Computed values

clean amorphous InGaZnO$_4$ surface, surface Ga atom (bonded to 4 O, and to Cl of the adsorbate; 2.1 Å below the adsorbate-free surface's top heavy atom) beside intact adsorbed TiCl4, 0.86 nm⁻² coverage | r2SCAN ΔSCF on r2SCAN+rVV10 geometries (remark: its lab check passed, but had no case like this; one small patch, and a learned potential made the glass) | core-level Ga 2p3/2 binding-energy shift (relative to the substrate's own line): 0.58 eV | initial-state part of the Ga 2p3/2 shift (relative to the substrate's own line): 0.45 eV | final-state (screening) part of the Ga 2p3/2 shift (relative to the substrate's own line): 0.13 eV